Computed values

Within r2SCAN+D3(BJ)-ATM, a neutral Y-on-Sc antisite (site 1 of 2) in YSc7N8 in Fm-3m (32-atom cell, from the pure elements) is found to have a ΔE$_f$ of 0.86 eV.
Within PET-OMat-S (machine-learned potential), the (010) surface of orthorhombic Ti$_2$Pd$_3$ in Cmcm (d$_{slab}$ = 9.4 Å) (remark: doubtful) is found to have a surface energy per unit area of 1.46 J/m2.
A neutral P vacancy in a sheet of ZnPS3 (30-atom cell) was studied in PBEsol (remark: doubtful), where its valence band maximum below the vacuum level equals 5.16 eV.
The (001) surface of orthorhombic Ti$_5$MnPt$_6$ in Immm (d$_{slab}$ = 5.9 Å) was studied in BEEF-vdW (remark: doubtful), where its magnetic moment equals 0.22 μB per atom.